{"formula": "intermetallic Sr2Pt2Cd(011)", "sg": "Immm", "xc": "r²SCAN", "surface energy σ [J m⁻²]": 0.79}
{"formula": "10 µm of 3C-C, doped to 5e16 cm⁻³", "xc": "Quantum ESPRESSO (PBE)", "electrical breakdown voltage [V]": 437, "maximum electric field at breakdown [MV/cm]": 3.70, "Eth for impact ionization by holes [eV]": 6.30}
{"formula": "lithium magnesium tantalum oxide Li12MgTa4O17", "sg": "I4/m", "xc": "r2SCAN+rVV10", "total magnetic moment per atom [μB/atom]": 0.00}
{"formula": "barium palladium germanide BaPdGe3", "sg": "I4mm", "case": "(110)-oriented surface", "xc": "r2SCAN+rVV10", "WF [eV]": 3.63}
{"formula": "zirconium mercury lead nitride Zr2HgPbN", "sg": "P-3m1", "xc": "r²SCAN", "mean atomic volume [Å^3/atom]": 20.3}
{"formula": "Sr-doped GaN", "xc": "HSE06 configuration-coordinate curves (equal parabolas), with PBE+U band edges corrected to HSE06", "classical barrier for hole capture [eV]": 0.218}
{"formula": "BaCaSb", "sg": "I4/mmm", "xc": "r2SCAN+rVV10", "density ρ [g/cm^3]": 4.45, "E_compound − E_competing phases [meV atom⁻¹]": -45, "atomisation energy per atom [eV atom⁻¹]": 3.57, "Fermi-level density of states [per eV per atom]": 0.21}
{"formula": "intermetallic Dy2MgPd2", "sg": "P4/mbm", "xc": "r²SCAN", "density ρ [g/cm^3]": 8.52, "E_compound − E_competing phases [meV atom⁻¹]": -1, "Fermi-level density of states [per eV per atom]": 0.68}
{"formula": "Cu2SiSe3", "sg": "Cc", "xc": "r²SCAN", "mean atomic volume [Å^3/atom]": 20.7}
{"formula": "KNb3O6(SeO3)2", "sg": "R-3m", "xc": "HSE06+D3", "total magnetic moment per atom [μB/atom]": 0.00}
{"formula": "rhodium silicide RhSi2", "sg": "Fm-3m", "case": "(111)-oriented surface", "xc": "PBE", "surface energy σ [J m⁻²]": 1.01}
{"formula": "AlO2H", "sg": "Pmn2_1", "xc": "r²SCAN", "hydrogenic donor ionization energy ED [meV]": 84.87, "effective Bohr radius of a hydrogenic donor [Å]": 9.2, "static permittivity εs in the screened Coulomb potential of a point charge": 9.2}
{"formula": "TaO5As", "sg": "Pca2_1", "xc": "r²SCAN", "remark": "without LO-TO splitting", "maximum zone-center phonon frequency (no LO-TO splitting) [cm⁻¹]": 1058}
{"formula": "zircon-type HfSiO4", "xc": "HSE06", "calculated lowest direct bandgap [eV]": 7.68}
{"formula": "intermetallic Gd5Ni2", "sg": "C2/c", "xc": "r²SCAN", "ΔHf [eV atom⁻¹]": -0.18}
{"formula": "dilute Sb in Cu (385 °C, −1.5 GPa)", "xc": "PBEsol barriers and modes in the five-frequency model", "remark": "positive pressure is hydrostatic tension", "log₁₀ solute diffusivity (cm²/s)": -15.75}
{"formula": "erbium lutetium chloride ErLuCl6", "sg": "C2", "xc": "HSE06", "remark": "4f levels left out", "calculated lowest direct bandgap [eV]": 6.20}
{"formula": "ordered GeSe0.5S0.5", "sg": "P2_1/m", "xc": "r2SCAN+D4", "ΔHf [eV atom⁻¹]": -0.25}
{"formula": "CdTe containing 10^18.35 As atoms/cm³, grown at 950 °C and anion richness 0.42 (0 = anion-poor, 1 = anion-rich)", "xc": "VASP (PBEsol with hybrid band edges)", "log10 of the free hole concentration p in cm⁻³": 17.84, "acceptor ionisation energy [eV]": 0.0729, "log10 of the compensating charge concentration in cm⁻³": 17.79, "chemical potential excess over saturation [eV]": -0.145}
{"formula": "SiO2: α-quartz with 1 C, 1 Na and 1 O added, in charge state +1, structure f7f709", "xc": "Our DFT code (PBEsol)", "ΔE vs. initial structure [eV]": -0.09}
{"formula": "strontium cobalt manganese oxide Sr2CoMnO6", "sg": "Fm-3m", "xc": "r2SCAN+U", "maximum local magnetic moment [Bohr magnetons]": 2.77, "Js [T]": 0.73, "unsigned degree of spin polarisation at EF [%]": 34, "ferromagnetic stabilization energy relative to the lowest competing magnetic order [meV per magnetic atom]": 24}
{"formula": "CaBe2Ge2-type Ni2PrAs2(112)", "xc": "learned potential, on a structure that it relaxed and DFT didn't", "ΔE_ads of C* (MLFF energy, MLFF-optimised geometry) [eV]": 2.70, "adsorption energy E_ads of CH3 (structure optimized and energy computed with a machine-learning interatomic potential) [eV]": 0.57, "ΔE_C* − ΔE_CH3* (ML potential, structure optimized with the same potential) [eV]": 2.12}
{"formula": "silver telluride Ag3Te2", "sg": "P4/nmm", "xc": "r²SCAN", "total magnetic moment per atom [μB/atom]": 0.00}
{"formula": "silver zinc bromide Ag2ZnBr4", "sg": "I-4", "xc": "r²SCAN", "total magnetic moment per atom [μB/atom]": 0.00}
{"formula": "cesium cadmium oxide Cs2Cd2O3", "sg": "C2/m", "xc": "r2SCAN+rVV10", "total magnetic moment per atom [μB/atom]": 0.00}
{"formula": "lead hafnium oxide PbHfO4", "sg": "Cmmm", "xc": "HSE06", "calculated energy band gap [eV]": 2.56}
{"formula": "HO–Si–CH2–Si–OCH3 dimers at −1% strain", "xc": "VASP (PBE, initial state)", "O 1s chemical shift [eV]": -1.03, "right-atom Si 2p BE shift [eV]": 0.57}
{"formula": "zirconium copper silicide ZrCuSi2", "sg": "P4/nmm", "case": "(111)-oriented surface", "xc": "r²SCAN", "remark": "on (111), nearest to Cu and Zr", "kinetic barrier to dissociation of surface-bound NH3 with the r2SCAN meta-GGA [eV]": 1.14, "ETS for NH3 dissociation in r2SCAN [eV]": -0.08}
{"formula": "intermetallic LiLa2Os", "sg": "Fm-3m", "xc": "r2SCAN+rVV10", "density ρ [g/cm^3]": 8.37, "E_compound − E_competing phases [meV atom⁻¹]": 93, "atomisation energy per atom [eV atom⁻¹]": 4.69, "Fermi-level density of states [per eV per atom]": 0.59}
{"formula": "L12 AlZr3", "xc": "r2SCAN+rVV10", "ΔHf [eV atom⁻¹]": -0.31}
{"formula": "LiAlC2O6(10-14)", "sg": "R-3", "xc": "r²SCAN", "surface energy σ [J m⁻²]": 0.61}
{"formula": "NbS3", "sg": "P21/m", "xc": "optB86b-vdW", "exfoliation energy normalised by in-plane area [meV/Å²]": 28.5}